DFT results

Calculations on Na2Sn(C2O4)2 (C2/c) with r²SCAN yield a splitting of the top two valence bands of 0.00 eV.
Calculations on RaPtTeO6 (P312) with HSE06 yield a calculated lowest direct bandgap of 3.92 eV, a calculated band gap with SOC of 3.72 eV and a calculated lowest direct bandgap including spin-orbit interaction of 3.72 eV.
Calculations on monoclinic Ba2CeSnS6 (P2_1/c) with r2SCAN+rVV10 yield a number of 5p electrons per barium atom in filled states of 6.0, a mean energy of the filled barium 5p states measured from the valence band edge of -11.69 eV, a number of 5d electrons per cerium atom in filled states of 2.3, a number of 4f electrons per cerium atom in filled states of 1.0, a mean energy of the filled cerium 4f states measured from the valence band edge of -0.71 eV and a number of 5s electrons per tin atom in filled states of 1.1.
Calculations on CsAmCl3 (P4/mbm) with r2SCAN+rVV10 yield an electron effective mass of 0.39 m_e.